Relaxed structures from a DFT study of an O vacancy near the interface of GeO2 on Ge(001)

They can include metastable forms and reference structures, such as a clean host or a free molecule. Learned potentials proposed many of the starting structures, and made any amorphous part.

A reaction's end (Ge124H7O62, charge +1), relaxed in r2SCAN:
193
Lattice="11.3532 0 0 0 11.3532 0 0.4811 -0.3806 28.5721" pbc="T T T"
O 4.992 4.764 0.03
H 4.298 9.312 0.027
O 5.798 0.596 0.64
O 8.596 8.259 0.692
O 3.139 2.798 0.781
H 11.095 5.427 1.014
Ge 9.762 9.476 1.305
Ge 7.247 1.374 1.373
Ge 1.931 1.65 1.43
Ge 7.372 7.136 1.391
Ge 2.022 7.474 1.364
Ge 4.266 4.009 1.459
Ge 3.841 9.21 1.47
Ge 10.149 4.365 1.565
Ge 2.943 5.615 2.729
Ge 0.159 8.41 2.687
Ge 3.015 11.195 2.707
Ge 8.605 11.17 2.674
Ge 0.157 2.753 2.761
Ge 5.894 2.806 2.826
Ge 5.722 8.341 2.768
Ge 8.614 5.64 2.909
Ge 4.466 1.264 4.146
Ge 10.057 1.266 4.099
Ge 7.161 9.825 4.145
Ge 1.537 4.199 4.184
Ge 4.395 6.912 4.236
Ge 10.124 7.036 4.214
Ge 1.497 9.896 4.159
Ge 7.226 4.202 4.295
Ge 3.003 2.733 5.531
Ge 8.679 2.712 5.579
Ge 0.143 5.587 5.639
Ge 2.949 8.424 5.555
Ge 8.644 8.455 5.566
Ge 5.827 11.243 5.63
Ge 0.094 11.268 5.605
Ge 5.788 5.563 5.705
Ge 1.55 1.348 6.972
Ge 7.254 1.317 7.028
Ge 10.074 4.146 7.022
Ge 1.563 7.011 7.032
Ge 7.242 7.035 7.014
Ge 4.373 9.827 7.007
Ge 10.036 9.852 7.036
Ge 4.369 4.118 7.058
Ge 2.954 -0.082 8.393
Ge 0.155 2.747 8.435
Ge 5.82 2.721 8.448
Ge 8.644 5.591 8.407
Ge 5.812 8.432 8.438
Ge 11.472 8.419 8.433
Ge 8.646 -0.084 8.477
Ge 2.966 5.579 8.46
Ge 4.367 1.313 9.843
Ge 7.235 4.185 9.832
Ge 1.556 9.848 9.824
Ge 10.095 1.333 9.871
Ge 1.548 4.157 9.888
Ge 4.41 7.003 9.865
Ge 10.047 6.995 9.854
Ge 7.209 9.851 9.888
Ge 8.674 2.799 11.239
Ge 5.747 -0.097 11.282
Ge 11.515 -0.112 11.269
Ge 2.989 2.736 11.299
Ge 5.814 5.568 11.279
Ge 11.464 5.584 11.276
Ge 8.636 8.417 11.291
Ge 2.99 8.457 11.251
Ge 7.176 1.409 12.575
Ge 1.557 7.031 12.627
Ge 1.594 1.27 12.71
Ge 4.395 4.176 12.733
Ge 10.071 4.174 12.733
Ge 7.199 6.997 12.711
Ge 10.093 9.835 12.689
Ge 4.351 9.855 12.767
Ge 8.585 -0.017 13.909
Ge 5.83 2.746 14.139
Ge 11.537 2.698 14.075
Ge 2.936 5.634 14.075
Ge 8.643 5.624 14.138
Ge 5.753 8.395 14.148
Ge 11.561 8.41 14.12
Ge 2.96 -0.098 14.276
Ge 7.266 9.884 15.348
Ge 10.035 1.27 15.383
Ge 1.596 4.143 15.469
Ge 10.147 6.983 15.536
Ge 4.492 1.295 15.647
Ge 7.236 4.195 15.56
Ge 4.24 7.05 15.617
Ge 1.532 9.789 15.741
Ge 9.134 8.947 16.573
Ge 10.851 10.771 16.723
Ge 8.935 2.929 16.786
Ge 5.979 -0.183 16.936
Ge 3.313 3.077 16.894
Ge 11.331 5.297 16.865
Ge 5.607 5.486 16.869
Ge 2.944 8.429 17.312
O 10.095 4.123 17.353
O 4.458 4.291 17.539
H 6.886 0.676 17.815
O 6.362 6.489 18.144
H 0.593 5.702 18.182
O 8.421 8.788 18.205
O 8.437 2.225 18.346
O 10.741 0.132 18.367
O 2.509 2.489 18.365
Ge 4.663 9.783 18.463
O 2.107 7.44 18.618
O 10.683 7.435 19.438
O 3.873 11.072 19.383
O 6.672 3.965 19.573
Ge 6.331 7.241 19.721
Ge 9.19 8.345 19.702
O 5.522 8.794 19.685
O 1.073 9.726 19.725
Ge 8.19 3.097 19.822
Ge 0.966 7.985 19.837
Ge 11.02 10.753 19.912
Ge 2.54 3.01 20.023
O 9.534 4.122 20.252
O 1.03 3.821 20.357
O 3.774 4.195 20.353
O 7.925 7.434 20.471
O 9.687 9.799 20.561
Ge 5.441 4.48 20.729
O 5.521 6.211 20.894
Ge 3.82 0.291 21.026
O 11.418 0.703 20.971
O 2.702 1.626 21.065
O 7.977 1.955 21.133
Ge 10.922 3.938 21.286
O 5.477 0.789 21.41
O 1.305 7.574 21.515
Ge 6.519 1.989 22.091
O 5.854 3.611 22.21
O 10.938 5.401 22.209
O 3.381 10.457 22.195
Ge 11.174 1.114 22.63
O 10.694 2.777 22.571
Ge 0.526 6.703 22.817
Ge 4.744 9.465 22.919
O 9.925 0.081 23.283
O 3.431 2.685 23.581
O 7.065 1.566 23.708
O 10.571 7.503 23.728
O 1.135 0.949 23.782
H 3.802 3.545 23.818
O 1.855 6.213 23.877
O 7.845 6.058 24.147
O 4.757 6.06 24.24
O 3.331 8.604 24.262
O 5.089 10.752 24.294
Ge 2.093 2.183 24.576
Ge 6.442 0.321 24.714
Ge 3.246 6.868 24.706
Ge 9.413 6.66 24.767
O 1.107 3.58 24.925
H 2.932 9.194 24.933
O 7.948 10.481 24.896
Ge 9.655 -0.094 24.985
Ge 6.327 6.455 24.971
O 6.277 8.228 24.966
O 10.212 5.3 25.462
O 10.59 9.939 25.587
H 9.558 1.151 25.828
Ge 7.551 8.966 25.88
O 2.801 1.471 26.001
O 8.888 7.859 25.998
Ge 11.415 4.245 26.141
O 6.423 0.925 26.351
O 3.126 6.774 26.434
O 1.834 10.077 26.475
O 6.328 6.063 26.657
O 10.542 2.913 26.882
O 0.479 7.693 26.872
Ge 11.601 9.421 26.911
Ge 2.676 0.141 27.094
O 1.053 5.043 27.342
O 6.943 9.647 27.357
O 4.248 10.829 27.451
Ge 5.955 -0.234 27.584
O 8.138 4.154 27.576
Ge 1.757 6.649 27.563
Ge 6.916 5.295 28.131
Ge 9.414 3.139 28.244
O 10.871 9.916 28.411
O 1.752 0.605 28.491
O 8.679 1.552 28.541

A reaction's end (Ge124H7O62, charge +1), relaxed in r2SCAN:
193
Lattice="11.3532 0 0 0 11.3532 0 0.4811 -0.3806 28.5721" pbc="T T T"
O 4.935 4.826 0.066
H 4.329 9.279 0.068
O 5.743 0.525 0.579
O 8.505 8.227 0.721
O 3.128 2.8 0.792
H 11.102 5.402 0.974
Ge 7.171 1.35 1.302
Ge 1.995 7.431 1.288
Ge 9.712 9.448 1.29
Ge 1.949 1.623 1.439
Ge 4.233 4.013 1.488
Ge 10.146 4.34 1.514
Ge 3.831 9.164 1.494
Ge 7.404 7.104 1.635
Ge 0.147 8.38 2.649
Ge 8.568 11.171 2.636
Ge 0.148 2.729 2.738
Ge 2.907 5.617 2.738
Ge 3.024 11.168 2.723
Ge 5.875 2.779 2.811
Ge 5.7 8.342 2.86
Ge 8.706 5.585 3.001
Ge 10.041 1.244 4.078
Ge 1.485 9.861 4.146
Ge 4.465 1.247 4.162
Ge 1.518 4.177 4.185
Ge 7.161 9.844 4.17
Ge 7.228 4.155 4.299
Ge 4.364 6.886 4.273
Ge 10.18 7.027 4.26
Ge 2.994 2.713 5.533
Ge 8.68 2.677 5.589
Ge 2.931 8.406 5.576
Ge 8.651 8.444 5.57
Ge 11.437 11.243 5.588
Ge 5.788 5.529 5.707
Ge 0.171 5.566 5.678
Ge 5.832 11.244 5.659
Ge 1.545 1.319 6.968
Ge 10.075 4.122 7.028
Ge 7.246 7.012 7.01
Ge 4.376 9.808 7.013
Ge 10.044 9.832 7.046
Ge 7.265 1.298 7.057
Ge 4.372 4.088 7.067
Ge 1.579 6.988 7.071
Ge 2.957 -0.103 8.397
Ge 0.159 2.721 8.44
Ge 8.648 5.57 8.412
Ge 5.819 8.408 8.441
Ge 11.479 8.399 8.45
Ge 8.659 -0.109 8.495
Ge 5.827 2.7 8.465
Ge 2.988 5.553 8.483
Ge 7.245 4.165 9.844
Ge 1.573 9.823 9.835
Ge 4.373 1.288 9.851
Ge 10.109 1.31 9.887
Ge 1.558 4.13 9.895
Ge 4.431 6.977 9.883
Ge 10.055 6.968 9.863
Ge 7.22 9.823 9.896
Ge 5.759 -0.121 11.288
Ge 11.539 -0.132 11.278
Ge 2.999 2.712 11.308
Ge 8.689 2.782 11.253
Ge 5.833 5.542 11.298
Ge 11.478 5.559 11.285
Ge 3.005 8.427 11.265
Ge 8.648 8.389 11.299
Ge 7.185 1.391 12.583
Ge 1.575 6.998 12.646
Ge 1.611 1.25 12.727
Ge 4.405 4.148 12.743
Ge 7.225 6.963 12.725
Ge 10.12 9.806 12.683
Ge 10.092 4.153 12.751
Ge 4.372 9.826 12.774
Ge 8.618 -0.038 13.886
Ge 11.558 2.679 14.099
Ge 2.951 5.595 14.101
Ge 5.778 8.36 14.149
Ge 11.579 8.385 14.132
Ge 5.837 2.724 14.156
Ge 8.674 5.604 14.162
Ge 2.986 -0.121 14.28
Ge 7.321 9.846 15.31
Ge 10.046 1.242 15.383
Ge 1.624 4.103 15.517
Ge 7.254 4.174 15.57
Ge 4.267 7.022 15.627
Ge 10.181 6.959 15.568
Ge 4.515 1.256 15.666
Ge 1.557 9.773 15.737
Ge 9.171 8.937 16.58
Ge 10.889 10.767 16.731
Ge 8.928 2.884 16.794
Ge 11.348 5.259 16.903
Ge 5.629 5.459 16.893
Ge 6.048 11.125 16.892
Ge 3.34 3.025 16.95
O 10.081 4.098 17.327
Ge 2.969 8.407 17.299
O 4.519 4.229 17.544
H 6.935 0.62 17.803
O 6.311 6.456 18.228
O 8.41 8.794 18.2
H 0.573 5.624 18.251
O 10.827 0.182 18.355
O 8.415 2.209 18.365
Ge 4.737 9.736 18.404
O 2.563 2.488 18.458
O 2.129 7.423 18.601
O 4.045 -0.217 19.257
O 10.707 7.5 19.381
O 6.851 4.081 19.665
Ge 9.237 8.423 19.688
O 5.542 8.792 19.713
O 1.148 9.745 19.681
Ge 6.399 7.268 19.758
Ge 0.997 8.008 19.811
Ge 8.313 3.1 19.851
Ge 11.125 10.81 19.903
Ge 2.714 2.985 20.12
O 9.769 3.999 20.156
O 3.932 4.231 20.315
O 7.982 7.524 20.504
O 9.754 9.881 20.52
O 1.252 3.788 20.603
Ge 5.569 4.509 20.795
Ge 4.087 0.233 20.926
O 11.582 0.731 20.973
O 3.005 1.582 21.13
O 5.699 6.257 21.069
O 8.093 2.017 21.209
Ge 11.039 3.897 21.345
O 5.703 0.709 21.408
O 1.3 7.603 21.489
O 3.682 10.137 21.832
Ge 6.617 2 22.137
O 10.926 5.432 22.128
O 5.899 3.594 22.247
O 10.718 2.737 22.606
Ge 11.289 1.093 22.653
Ge 0.485 6.739 22.784
Ge 4.567 9.396 23.142
O 10.099 -0.023 23.238
Ge 6.13 7.301 23.509
O 7.732 6.517 23.62
O 10.512 7.571 23.634
O 1.337 0.967 23.691
O 3.448 2.85 23.659
O 6.988 1.654 23.8
O 1.783 6.254 23.867
H 3.999 3.496 24.117
O 4.801 6.255 24.084
O 3.311 8.642 24.11
O 5.098 10.777 24.108
O 7.877 10.426 24.53
Ge 2.131 2.225 24.616
Ge 9.278 6.698 24.558
Ge 3.227 6.955 24.581
Ge 6.53 0.229 24.656
H 7.068 9.166 24.765
Ge 9.527 -0.259 24.871
O 0.995 3.516 24.892
O 10.03 5.189 25.023
O 6.442 8.411 25.067
O 10.362 9.767 25.596
H 9.428 0.999 25.704
O 2.845 1.508 26.042
Ge 11.217 4.288 25.96
O 8.838 7.531 26.066
O 6.419 0.677 26.328
O 3.101 6.72 26.304
O 1.623 10.243 26.376
Ge 7.244 7.951 26.64
O 10.339 2.999 26.771
O 0.469 7.737 26.833
Ge 11.501 9.445 26.867
Ge 2.656 0.111 27.057
O 0.826 5.116 27.174
O 6.358 6.589 27.203
O 4.198 10.661 27.341
Ge 1.715 6.63 27.423
O 6.979 9.453 27.485
O 8.069 4.338 27.628
Ge 5.919 10.891 27.559
Ge 9.31 3.211 28.197
Ge 6.891 5.384 28.42
O 10.803 9.893 28.408
O 1.803 0.552 28.511
O 8.545 1.638 28.487

A reaction's end (Ge124H7O62, charge +1), relaxed in r2SCAN:
193
Lattice="11.3532 0 0 0 11.3532 0 0.4811 -0.3806 28.5721" pbc="T T T"
O 4.983 4.792 0.016
H 4.333 9.299 0.035
O 5.837 0.539 0.647
O 8.573 8.268 0.713
O 3.15 2.813 0.793
H 11.096 5.427 0.991
Ge 2.035 7.48 1.334
Ge 9.749 9.481 1.314
Ge 7.262 1.368 1.367
Ge 1.933 1.676 1.443
Ge 7.367 7.134 1.414
Ge 4.276 4.03 1.454
Ge 3.85 9.213 1.472
Ge 10.154 4.372 1.564
Ge 2.949 5.632 2.724
Ge 0.171 8.412 2.666
Ge 3.02 11.204 2.698
Ge 8.615 11.178 2.689
Ge 0.164 2.77 2.776
Ge 5.904 2.811 2.811
Ge 5.723 8.348 2.784
Ge 8.625 5.643 2.916
Ge 4.473 1.272 4.137
Ge 10.068 1.274 4.107
Ge 1.504 9.897 4.149
Ge 1.548 4.216 4.189
Ge 4.398 6.916 4.244
Ge 10.138 7.046 4.21
Ge 7.166 9.834 4.152
Ge 7.236 4.199 4.293
Ge 3.012 2.739 5.527
Ge 8.686 2.714 5.584
Ge 0.151 5.598 5.643
Ge 2.952 8.428 5.556
Ge 8.654 8.46 5.565
Ge 0.106 11.268 5.603
Ge 5.83 11.251 5.631
Ge 5.796 5.561 5.702
Ge 1.563 1.349 6.969
Ge 7.262 1.318 7.032
Ge 10.084 4.149 7.021
Ge 1.571 7.016 7.038
Ge 7.253 7.034 7.01
Ge 4.38 9.829 7.006
Ge 10.047 9.853 7.037
Ge 4.379 4.117 7.059
Ge 2.963 -0.082 8.394
Ge 0.166 2.746 8.432
Ge 8.653 5.591 8.408
Ge 5.822 8.43 8.434
Ge 11.481 8.421 8.437
Ge 8.656 -0.086 8.478
Ge 5.829 2.72 8.451
Ge 2.976 5.577 8.46
Ge 4.378 1.31 9.844
Ge 7.246 4.183 9.833
Ge 1.567 9.846 9.826
Ge 10.107 1.331 9.869
Ge 1.559 4.154 9.887
Ge 4.421 7 9.864
Ge 10.057 6.992 9.856
Ge 7.22 9.845 9.887
Ge 8.686 2.795 11.239
Ge 5.758 -0.104 11.281
Ge 11.525 -0.115 11.271
Ge 2.999 2.731 11.299
Ge 5.825 5.564 11.28
Ge 11.475 5.578 11.276
Ge 8.646 8.412 11.292
Ge 3 8.451 11.251
Ge 7.19 1.399 12.572
Ge 1.569 7.023 12.628
Ge 1.606 1.264 12.712
Ge 4.406 4.168 12.732
Ge 10.084 4.167 12.734
Ge 7.211 6.989 12.712
Ge 10.105 9.827 12.69
Ge 4.363 9.846 12.766
Ge 8.599 -0.024 13.91
Ge 5.842 2.733 14.134
Ge 11.548 2.689 14.077
Ge 2.946 5.622 14.076
Ge 8.656 5.615 14.138
Ge 5.765 8.386 14.149
Ge 11.571 8.4 14.122
Ge 2.971 -0.109 14.276
Ge 7.282 9.873 15.348
Ge 10.048 1.258 15.387
Ge 1.607 4.132 15.474
Ge 10.159 6.972 15.539
Ge 4.506 1.281 15.644
Ge 7.25 4.18 15.554
Ge 4.253 7.038 15.616
Ge 1.542 9.779 15.742
Ge 9.146 8.935 16.578
Ge 10.864 10.761 16.731
Ge 8.946 2.917 16.787
Ge 5.993 -0.197 16.935
Ge 3.327 3.062 16.891
Ge 11.34 5.284 16.869
Ge 5.619 5.466 16.86
Ge 2.951 8.409 17.31
O 10.104 4.111 17.36
O 4.469 4.278 17.54
H 6.894 0.658 17.825
O 6.394 6.455 18.138
H 0.604 5.684 18.188
O 8.428 8.77 18.208
O 8.444 2.211 18.346
O 10.76 0.121 18.377
O 2.541 2.455 18.367
Ge 4.685 9.749 18.453
O 2.122 7.418 18.619
O 10.695 7.418 19.431
O 3.905 11.038 19.392
O 6.663 3.934 19.572
Ge 6.354 7.211 19.709
Ge 9.205 8.328 19.702
O 5.534 8.76 19.684
O 1.09 9.703 19.72
Ge 8.19 3.08 19.822
Ge 0.979 7.962 19.839
Ge 11.04 10.733 19.918
Ge 2.548 2.991 20.019
O 1.017 3.759 20.338
O 9.523 4.111 20.265
O 3.762 4.199 20.352
O 7.938 7.42 20.475
O 9.701 9.782 20.562
Ge 5.435 4.462 20.725
O 5.541 6.192 20.893
Ge 3.855 0.273 21.017
O 11.451 0.669 20.987
O 2.755 1.615 21.069
O 7.965 1.924 21.123
Ge 10.923 3.917 21.287
O 5.495 0.699 21.507
O 1.317 7.553 21.514
Ge 6.521 1.966 22.097
O 5.833 3.573 22.199
O 10.969 5.38 22.2
O 3.34 10.442 22.179
H 5.573 8.882 22.399
Ge 11.173 1.096 22.638
O 10.669 2.751 22.56
Ge 0.546 6.685 22.829
Ge 4.473 9.546 23.182
O 9.912 0.076 23.291
O 3.426 2.682 23.6
O 7.051 1.556 23.723
O 10.564 7.478 23.711
O 1.141 0.937 23.777
H 3.788 3.544 23.844
O 1.857 6.196 23.898
O 3.377 8.545 24.092
O 7.858 6.005 24.153
O 4.775 5.967 24.263
O 5.067 10.741 24.38
Ge 2.084 2.172 24.588
Ge 3.287 6.905 24.642
Ge 6.46 0.311 24.738
Ge 9.416 6.645 24.766
O 1.073 3.554 24.91
O 6.285 8.192 24.861
O 7.923 10.468 24.889
Ge 9.652 -0.118 24.992
Ge 6.334 6.409 24.962
O 10.223 5.311 25.497
O 10.576 9.911 25.578
H 9.534 1.124 25.841
Ge 7.508 8.928 25.849
O 2.796 1.447 26
O 8.869 7.858 25.975
Ge 11.435 4.251 26.153
O 6.388 0.904 26.367
O 3.14 6.84 26.378
O 1.783 10.084 26.573
O 6.387 6.15 26.68
O 10.553 2.925 26.897
O 11.794 7.682 26.923
Ge 11.567 9.412 26.934
Ge 2.626 0.147 27.128
O 1.115 5.046 27.317
O 6.855 9.599 27.307
Ge 1.792 6.672 27.515
O 4.2 10.873 27.55
Ge 5.915 -0.26 27.601
O 8.13 4.158 27.582
Ge 6.922 5.313 28.141
Ge 9.413 3.147 28.248
O 10.785 9.929 28.404
O 1.71 0.685 28.508
O 8.678 1.557 28.53

A reaction's end (Ge124H7O62, charge +1), relaxed in r2SCAN:
193
Lattice="11.3532 0 0 0 11.3532 0 0.4811 -0.3806 28.5721" pbc="T T T"
O 4.973 4.829 0.102
H 4.345 9.298 0.067
O 5.794 0.519 0.591
O 3.152 2.807 0.818
O 8.544 8.244 0.763
H 11.125 5.412 0.988
Ge 7.207 1.361 1.317
Ge 2.031 7.423 1.292
Ge 9.748 9.466 1.309
Ge 1.958 1.644 1.464
Ge 4.262 4.017 1.514
Ge 10.166 4.35 1.522
Ge 3.854 9.171 1.494
Ge 7.433 7.121 1.652
Ge 0.18 8.383 2.651
Ge 3.039 11.173 2.724
Ge 8.6 11.184 2.654
Ge 0.164 2.749 2.763
Ge 5.901 2.78 2.829
Ge 2.935 5.621 2.757
Ge 5.722 8.355 2.866
Ge 8.726 5.593 3.013
Ge 10.061 1.258 4.096
Ge 4.48 1.25 4.168
Ge 1.537 4.193 4.203
Ge 1.508 9.865 4.153
Ge 7.178 9.858 4.177
Ge 7.249 4.163 4.311
Ge 4.387 6.9 4.283
Ge 10.202 7.037 4.265
Ge 3.01 2.719 5.54
Ge 8.696 2.686 5.603
Ge 2.949 8.413 5.586
Ge 8.668 8.452 5.573
Ge 0.102 11.246 5.595
Ge 5.805 5.537 5.715
Ge 0.186 5.579 5.692
Ge 5.845 11.251 5.668
Ge 1.559 1.324 6.974
Ge 10.09 4.131 7.037
Ge 7.262 7.02 7.015
Ge 4.39 9.814 7.023
Ge 7.277 1.306 7.065
Ge 4.386 4.096 7.072
Ge 1.595 6.998 7.081
Ge 10.057 9.839 7.051
Ge 2.968 -0.099 8.403
Ge 0.17 2.724 8.445
Ge 8.659 5.575 8.417
Ge 5.83 8.411 8.447
Ge 8.669 -0.104 8.499
Ge 5.837 2.707 8.471
Ge 2.999 5.558 8.488
Ge 11.488 8.406 8.456
Ge 7.253 4.172 9.848
Ge 1.579 9.83 9.841
Ge 4.381 1.293 9.854
Ge 10.117 1.315 9.891
Ge 1.567 4.133 9.898
Ge 4.44 6.981 9.888
Ge 10.064 6.973 9.866
Ge 7.229 9.827 9.899
Ge 5.765 -0.118 11.289
Ge 11.541 -0.13 11.284
Ge 3.004 2.713 11.309
Ge 8.694 2.786 11.255
Ge 5.839 5.544 11.304
Ge 11.484 5.561 11.286
Ge 3.009 8.431 11.267
Ge 8.653 8.39 11.3
Ge 7.188 1.395 12.583
Ge 1.577 7.001 12.644
Ge 1.615 1.253 12.729
Ge 4.407 4.147 12.744
Ge 7.229 6.968 12.728
Ge 10.119 9.805 12.686
Ge 10.095 4.157 12.751
Ge 4.375 9.83 12.773
Ge 8.613 -0.039 13.886
Ge 11.559 2.682 14.096
Ge 2.951 5.595 14.096
Ge 5.778 8.365 14.149
Ge 11.573 8.379 14.133
Ge 5.835 2.722 14.158
Ge 8.676 5.606 14.164
Ge 2.986 -0.122 14.28
Ge 7.311 9.853 15.317
Ge 10.048 1.238 15.372
Ge 1.618 4.112 15.512
Ge 7.252 4.176 15.565
Ge 4.268 7.018 15.619
Ge 10.175 6.959 15.579
Ge 4.512 1.252 15.67
Ge 1.553 9.769 15.729
Ge 9.162 8.944 16.582
Ge 10.89 10.766 16.724
Ge 8.919 2.872 16.774
Ge 3.335 3.031 16.933
Ge 11.336 5.249 16.909
Ge 5.63 5.463 16.892
Ge 6.028 11.112 16.913
O 10.074 4.078 17.315
Ge 2.949 8.383 17.283
O 4.515 4.231 17.535
H 6.907 0.598 17.839
O 6.306 6.468 18.227
O 8.386 8.823 18.198
O 10.848 0.179 18.348
O 8.392 2.179 18.335
H 0.55 5.592 18.268
O 2.553 2.494 18.44
Ge 4.696 9.713 18.408
O 2.097 7.382 18.567
O 3.958 11.095 19.263
O 10.663 7.488 19.351
O 6.812 4.042 19.632
Ge 9.214 8.44 19.682
O 5.469 8.77 19.746
O 1.147 9.696 19.655
Ge 8.276 3.065 19.821
Ge 6.378 7.267 19.766
Ge 0.962 7.962 19.777
Ge 11.15 10.792 19.888
Ge 2.688 3.028 20.09
O 9.73 3.962 20.122
O 3.895 4.282 20.285
O 7.957 7.556 20.507
O 9.765 9.886 20.51
O 1.216 3.812 20.571
Ge 5.542 4.495 20.766
Ge 4.036 0.258 20.906
O 11.672 0.696 20.948
O 3.03 1.654 21.122
O 5.699 6.233 21.06
O 8.054 1.974 21.177
Ge 10.998 3.872 21.313
O 5.675 0.631 21.399
O 1.254 7.535 21.453
O 3.579 10.274 21.947
Ge 6.573 1.952 22.092
O 10.834 5.395 22.107
O 5.853 3.542 22.199
Ge 11.35 1.071 22.621
O 10.701 2.686 22.55
Ge 0.382 6.717 22.747
Ge 4.509 9.196 22.933
O 10.199 -0.075 23.213
O 10.39 7.572 23.536
O 7.634 6.447 23.623
Ge 6.023 7.173 23.604
O 1.395 0.999 23.664
O 3.443 2.917 23.692
O 6.871 1.589 23.763
O 4.624 6.108 23.909
O 1.628 6.235 23.887
O 3.231 8.563 23.97
H 3.989 3.569 24.147
O 5.314 10.371 24.272
Ge 9.198 6.722 24.528
Ge 3.124 6.897 24.518
Ge 2.118 2.273 24.622
O 8.037 10.437 24.605
Ge 6.682 0.158 24.685
O 0.922 3.52 24.846
H 5.61 9.513 24.819
Ge 9.679 -0.281 24.874
O 10 5.253 25.046
O 6.022 8.198 25.108
O 10.498 9.714 25.561
H 9.707 0.994 25.695
Ge 11.194 4.32 25.947
O 8.704 7.62 25.959
O 2.801 1.549 26.058
O 3.08 6.707 26.249
O 6.395 0.701 26.304
O 1.691 10.216 26.448
Ge 7.083 7.969 26.509
O 10.328 3.026 26.763
O 0.475 7.719 26.918
Ge 11.549 9.433 26.905
Ge 2.641 0.164 27.095
O 0.847 5.096 27.16
O 6.355 6.589 27.25
Ge 1.743 6.603 27.428
O 6.888 9.465 27.384
O 4.192 10.753 27.401
O 8.09 4.361 27.646
Ge 5.919 10.936 27.567
Ge 9.326 3.228 28.206
Ge 6.918 5.409 28.445
O 10.808 9.917 28.415
O 1.771 0.62 28.533
O 8.562 1.654 28.493
